## near-interface N_O in an a-Al2O3/a-In3GaZn2O8 stack, 5.3 Å deep in the a-Al2O3 layer measured from interface 1, bonded to 4 Al
r²SCAN results
remark: one site in one model; the same calculation in HSE06 missed its lab check
+1/0 trap level above the valence band edge of amorphous In3GaZn2O8: 0.43 eV

## O vacancy with added N near the amorphous HfO2/amorphous In3GaZn2O8 interface, distance from interface 1 into the amorphous In3GaZn2O8: 0.5 Å
HSE results
remark: one site in one model; the glass itself may hold the carrier; the passivant doesn't stay bonded at the defect; includes a wider rearrangement of the stack; this method missed its lab check
+5/0 trap level above the valence band edge of amorphous In3GaZn2O8: 1.59 eV